formula, system, method, maximum magnitude of the restoring force acting on the outgoing SiF [eV/Å], SiF rise at max. force [Å], angle of departure from the surface normal as the recoiling SiF comes clear [degrees], translational kinetic energy of SiF parallel to the surface at the moment of escape [eV], rotation-vibration kinetic energy of the SiF fragment as it breaks free of the surface [eV], lattice kinetic energy as the departing SiF clears the slab [eV]
"silicon (100) (clean p(2×2) asymmetric-dimer starting surface, HF uptake 0.8 nm⁻²)", "recoil ejection of SiF from the surface, 1.18 nm² cell, 0 K, one simulation of a 8.317 eV kick along the outward normal to the whole SiF unit, which is anchored by 3 Si-Si bonds and whose Si sits 1.49 Å below the top atom", r²SCAN molecular dynamics, 4.34, 0.970, 43, 0.46, 0.04, 0.53
"Si0.5Ge0.5(100)-(2×1), with one H on each dimer atom, then modified (H replaced by F: 1.6 per nm²)", "recoil ejection of SiF from the surface, recoil: 7.469 eV to whole SiF, direction: outward normal, Si-Ge bonds to surface: 3, depth of group's Si below highest atom: 1.53 Å, cell: 1.22 nm², temperature: 0 K, one trajectory", r²SCAN molecular dynamics, 4.24, 1.05, 47, 0.42, 0.01, 0.50